Simulation summary

Q: What does r²SCAN give for a Ga atom (bonded to 4 O; 3.45 Å from the defect) at an O vacancy holding two H (charge 0; as two H on metals; the missing O was bonded to 2 In and 1 Zn; nearest metals In at 2.0 Å, Zn at 2.1 Å, In at 2.1 Å, Zn at 3.6 Å and Zn at 3.6 Å) in amorphous InGaZnO4 of low density (5.53 g/cm³) (remark: not checked against measurements; a learned potential made the glass; with the core hole its sign may differ)?
A: The Ga 1s XPS binding energy shift (initial-state approximation) referenced to the mean of all Ga sites in the defect-free film is -0.06 eV and the initial-state contribution to the Ga 1s binding energy shift, referenced to the same atom with no defect present is 0.12 eV.

Q: What does transition-state theory on optB88-vdW//r2SCAN+rVV10 give for the reaction C4H12NOSi* + H* → C4H13NOSi at a full inhibitor layer of bis(dimethylamino)dimethylsilane (bound by SiMe2(NMe2)2 + H* → SiC4H12N* + C2H7N; 2.0 per nm²) on a-TiO₂ with a surface OH coverage of 4.1 per nm² (cell footprint 1.46 nm²) (remark: r2SCAN+rVV10 missed its lab check on layers' densities and losses; a higher saddle may lie on the way; one patch of a glass that a learned potential made)?
A: The Arrhenius activation energy of the forward reaction at 250 °C is 0.77 eV, the log10 of the forward rate coefficient in s⁻¹ at 250 °C is 4.5 and the log10(k_rev/s⁻¹) at 250 °C is 5.8.

Q: What does r2SCAN+rVV10 give for a regular silicon-silicon bond near the interface of SiO₂ with (001) silicon (structural model 3) (1.6 Å into the Si from interface 1, total charge 0, reaction: Si-Si + H2 → Si-H + H-Si) (remark: one path at one site in one model; not checked against measurements)?
A: The ΔE_TS vs. neutral site + H₂(g) is 2.27 eV and the E_FS − E(site⁰) − E(H₂, gas) is 0.68 eV.

Task: estimate the PBEsol ΔSCF on r2SCAN+rVV10 geometries result for a C atom (bonded to 3 H and C) of intact adsorbed EtSH on distorted cubic TaN(100) without adsorbates (adsorbate coverage of 0.65 per nm²) (remark: its lab check passed, but had no case like this; the thin slab distorts; the surface is metastable, as it has a lower form; the slab is probably too thin, so it may be 0.4 eV off; a charge-transfer final state, so the main line may lie higher).
Answer: E_B(C 1s) (E_F = 0, calibrated to one experimental line) 286.47 eV

Task: estimate the r2SCAN ΔSCF on r2SCAN+rVV10 geometries result for an S atom (bonded to C, and to Rh of the surface) of intact adsorbed COS on clean Rh(111) (adsorbate coverage of 1.01 per nm²) (remark: its lab check passed, but had no case like this; at best metastable, as a reacted form is lower).
Answer: E_B(S 2p3/2) (E_F = 0, calibrated to one experimental line) 163.53 eV

Q: What does r2SCAN-D4/SMD//B3LYP-D4 give for the wet chemical oxidation of the Si-Si bond of Si(OH)₃-SiH₃ (Si cluster model) with aqueous Br₂ (one-step oxidation pathway at c_etchant = 1 M, model with 3 additional explicit H₂O) (remark: this method missed its lab check; the change with temperature is unreliable)?
A: The log10(k_Eyring/s⁻¹) per bond at 80 °C with 1 mol/L etchant is 5.6.

Q: What does optB88-vdW//r2SCAN+rVV10 give for WCl5 adsorbed on a full inhibitor layer of aniline (bound by aniline + OH* → C6H6N* + H2O; 4.5 per nm²) on a-Al₂O₃ with a surface OH coverage of 7.2 per nm² (cell footprint 1.11 nm²) (remark: not checked against measurements; one patch of a glass that a learned potential made; the slab has a lower form)?
A: The molecular adsorption energy, E(surface + molecule) − E(surface) − E(molecule) is -0.59 eV.

Task: estimate the PBE0-D3(BJ)//ωB97X-D3(BJ) result for the gas-phase ligand exchange MoOCl4 + AlH(CH3)2 → MoH(O)Cl3 + Al(CH3)2Cl (remark: not checked against measurements; a lower saddle may exist).
Answer: H(TS) − ΣH(isolated starting reactants) at 298 K for step 2 of 2 on the singlet path -112.1 kJ/mol

Task: estimate the transition-state theory on optB88-vdW//r2SCAN+rVV10 result for the reaction HfCp2Cl2 → Hf(C5H5)2Cl* + Cl* (HfCp2Cl2 = dichlorobis(cyclopentadienyl)hafnium) at a full inhibitor layer of bis(dimethylamino)dimethylsilane (bound by SiMe2(NMe2)2 → SiC4H12N* + C2H6N*; 1.3 per nm²) on clean W(110) (10 Pa gas pressure, 1.48 nm² cell) (remark: not checked against measurements; its electronic state is in doubt; the inhibitors move aside, over an unknown barrier; with estimated vibrations).
Answer: log10 of the first-order rate constant for reaction of the adsorbed species, in s⁻¹, at 250 °C -0.6

Q: What does optB88-vdW//rev-vdW-DF2 give for the reaction Al(Me-amd)* → Al* + Me-amd* on Ru(0001) (Me-amd: N,N'-dimethylacetamidinate) (remark: this method puts whole depositions too far uphill)?
A: The reaction energy with each species adsorbed separately is 0.23 eV.

Task: estimate the B2GP-PLYP-D3(BJ)//ωB97X-D3(BJ) result for gaseous GeMe3(OMe) (name: methoxytrimethylgermane) (remark: not checked against measurements).
Answer: IP_vert 9.53 eV and IE_ad 8.98 eV

Task: estimate the r²SCAN result for fluorine substituting for oxygen in amorphous In₂O₃ (relative to half a molecule each of F₂ and O₂, electron chemical potential at the CBM, O site originally bonded to In at 2.07, 2.08 and 2.14 Å) (remark: a learned potential made the glass; not checked against measurements; one site in one model).
Answer: formation energy in charge state +1 -2.10 eV

Q: What does r2SCAN+rVV10 give for wurtzite-structure AlN with 8.33% of its cation sites occupied by B ((0001) epitaxial film, 0% biaxial strain, alloy modeled by one Al₄₄B₄N₄₈ SQS) (remark: this method missed its lab check)?
A: The thickness-extensional coupling factor squared, k_t² is 5.4 %.

Q: What does HSE06 ΔSCF on r2SCAN+rVV10 geometries give for a surface Hf atom (bonded to 6 O, and to O of the adsorbate; 1.8 Å below the adsorbate-free surface's top heavy atom) beside the adsorbed product of the step O-MoF5* + H2O → O-MoF4(OH)* + HF (earlier: MoF6 binds at O-H and loses F as HF) on hydroxylated (-111) surface of monoclinic HfO₂ with 2.3 terminal and 2.3 bridging OH groups per nm² (adsorbate coverage of 0.76 per nm²) (remark: its lab check passed, but had no case like this; the product may have lower forms; less sure for a transition metal in a compound)?
A: The Hf 4f7/2 BE shift from the substrate signal is 0.18 eV.

Task: estimate the r2SCAN-D4//PBE0-D3(BJ) result for the gas-phase reaction SeHI → Se + HI (remark: not checked against measurements; spin-orbit coupling is treated only roughly).
Answer: reaction enthalpy at 298 K 196.7 kJ/mol

Q: What does LDA give for (In, Nb)-codoped t-ZrO₂ (P42/nmc) with dopants on 12.5% and 12.5% of cation sites, respectively (fully relaxed Zr₂₄In₄Nb₄O₆₄ supercell, one special quasi-random structure) (remark: the same calculation in r2SCAN+rVV10 missed its lab check; functionals disagree widely)?
A: The mean strain-clamped static permittivity, electronic plus ionic is 56.6, the ε_min^S (static, smallest principal value) is 19.5, the intermediate principal low-frequency dielectric constant at constant strain, ionic plus electronic is 59.1 and the largest principal static dielectric constant at fixed strain is 91.3.